Computed values

Q: What does OFR2 give for Mg₃NiO₄ (Cmmm, orthorhombic)?
A: The magnetization M is 0.25 μ_B/atom.

Q: What does DFT (PBEsol) give for a neutral Zr vacancy in ZrRuAl (P31m) (27-atom cell, from the pure elements)?
A: The formation energy E_f is 3.80 eV.

Q: What does HSEsol give for Sb(Sn) (site 1 of 2) in GdRu₄Sn₆ (I4̄2m, tetragonal) (16.7% Sb)?
A: The spin polarisation in the vicinity of the Fermi level is -8.10 %, the M_tot per cell is 7 Bohr magnetons and the largest atomic spin magnetic moment is 7.113 Bohr magnetons.

Q: What does DFT (PBEsol) give for a (100) film of PdF4 (about 12 Å thick, with Br for the outermost F)?
A: The avg. NN distance rNN is 1.928 Å, the distance between the outermost atomic planes is 11.64 Å and the separation between a replacement atom and the closest atom in the rest of the thin film is 2.316 Å.

Q: What does HSE06 hybrid DFT give for a (101̄0)-oriented surface of Sc₃Cu₃SiGe₂ (P6̄2m, hexagonal) (22.2 Å film) (remark: doubtful: it includes the strain energy of another functional's geometry)?
A: The surface energy per unit area is 1.77 J/m².

Q: What does HISS give for a film with its surfaces parallel to the (100) planes of Ti₅Sn (about 8 Å thick)?
A: The vacuum work function is 4.03 eV.

Task: estimate the DFT (PBEsol) result for In2Sn7 (P-31m).
Answer: lattice parameter a 5.688 Å, cell length c 8.492 Å, ρ_calc 7.401 g/cm^3, avg. NN distance rNN 3.276 Å and closest atom–atom distance 3.271 Å

Task: estimate the optPBE-vdW result for the (001) surface of Cu4MnSe4 (I-42m) (11.1 Å film).
Answer: magnetization M 0.33 μ_B/atom

Q: What does MVS give for a (110)-oriented surface of RhZnSb (F4̄3m, cubic) (8.6 Å film)?
A: The electronic density of states near the Fermi level (within about 0.2 eV) is 0.549 states/eV per atom.

Task: estimate the HSE06 hybrid DFT result for Ga substituting for Mg in MgHg2Te3 (Imm2) (1 in 5) (remark: doubtful: it includes the strain energy of another functional's geometry).
Answer: energy of substitution 1.97 eV

Task: estimate the rVV10 result for Si(P) in TiP₂O₆F₂ (P3̄, trigonal) (1 in 6).
Answer: energy of substitution 0.45 eV

Q: What does HSE06 hybrid DFT give for a (001)-oriented surface of CsI₄ (P2₁/c, monoclinic) (15.3 Å film)?
A: The IP is 6.10 eV.

Task: estimate the HSEsol result for a (101̄0)-oriented surface of Ni₃Ga₂Al (P3̄m1, trigonal) (10.5 Å film).
Answer: vacuum work function 4.76 eV

Q: What does SCAN give for Lu(Sn) in alpha-Sn (12.5% Lu)?
A: The electronic density of states near the Fermi level (within about 0.4 eV) is 0.655 states/eV per atom.

Q: What does DFT (PBEsol) give for a (101̄1)-oriented surface of Nb₇Mn₆ (R3̄m, rhombohedral) (8.4 Å film)?
A: The magnetization M is 0.67 μ_B/atom.

Q: What does HSE06 hybrid DFT give for a (101̄0)-oriented surface of ScAgTe₂ (P3̄m1, trigonal) (10.8 Å film)?
A: The surface energy per unit area is 0.44 J/m².

Task: estimate the HISS result for RuZn₄ (I4/m, tetragonal).
Answer: electronic density of states near the Fermi level (within about 0.4 eV) 0.182 states/eV per atom

Q: What does PET-OMat-S (machine-learned potential) give for Ta4TiTl3 (Cmmm)?
A: The ΔHf is 0.40 eV/atom.

Task: estimate the r2SCAN meta-GGA result for ScZnSn (Pnma).
Answer: volume per atom 20.1 Å^3/atom

Q: What does HSE06 hybrid DFT give for v(Ni)⁰ in YNi₂Ga (P6₃/mmc, hexagonal) (32-atom cell)?
A: The electronic density of states near the Fermi level (within about 0.4 eV) is 0.448 states/eV per atom.

Task: estimate the PET-OMat-S+D3(BJ) (machine-learned potential) result for Br substituting for I (next to 1 Ca and 2 Cd) in CaCdI4 (C2/m) (1 in 24).
Answer: energy of substitution -0.40 eV

Q: What does PET-MAD-S 1.6+D3(BJ) (machine-learned potential) give for W4MoS6Te4 (Cm)?
A: The volume per atom is 21.2 Å^3/atom.

Q: What does AM05 give for the (110) surface of MgY2Au (P4/mmm) (7.8 Å film) (remark: doubtful: it includes the strain energy of another functional's geometry)?
A: The surface energy per unit area is 1.20 J/m².

Task: estimate the r2SCAN meta-GGA result for a neutral Cu vacancy (next to 6 Cu and 6 Pt) in Pt7Cu5 (Pmm2) (36-atom cell).
Answer: avg. 1NN radial relaxation around the defect (+ outward, − inward) -0.019 Å and max. displacement of host atoms 0.029 Å

Q: What does SevenNet-l3i5 (machine-learned potential) give for v(Pt)⁰ in Fe₃PtPd₂ (Cmmm, orthorhombic) (36-atom cell, from the pure elements)?
A: The formation energy E_f is 2.71 eV.

Q: What does DFT (PBEsol) give for Sn(Ir)⁰ in Sr₃Ir₄Sn₄ (I4̄2m, tetragonal) (33-atom cell)?
A: The electronic density of states near the Fermi level (within about 0.4 eV) is 0.350 states/eV per atom.

Task: estimate the DFT-LDA result for a (100) film of BaRuIrAs2 (about 8 Å thick, with Cu for the outermost Ru).
Answer: electronic density of states near the Fermi level (within about 0.2 eV) 0.396 states/eV per atom

Task: estimate the r2SCAN meta-GGA result for kagome KV₃Sb₅.
Answer: electronic density of states near the Fermi level (within about 0.4 eV) 0.566 states/eV per atom

Task: estimate the DFT (PBEsol) result for Ga(Ti)⁰ in Ti₃Co₂Ga₃ (P31m, trigonal) (24-atom cell).
Answer: electronic density of states near the Fermi level (within about 0.4 eV) 0.619 states/eV per atom

Task: estimate the DFT (PBEsol) result for a (100)-oriented surface of NbZnGa (P4/nmm, tetragonal) (7.3 Å film).
Answer: surface energy per unit area 2.13 J/m²

Task: estimate the HSE06 hybrid DFT result for a neutral U-on-Cd antisite in UCdO4 (Cmmm) (24-atom cell) (remark: doubtful).
Answer: computed widest gap in the density of states around EF 1.293 eV

Task: estimate the r2SCAN meta-GGA result for a (010)-oriented surface of Hf₅C₄N (Immm, orthorhombic) (6.9 Å film).
Answer: surface energy per unit area 1.87 J/m²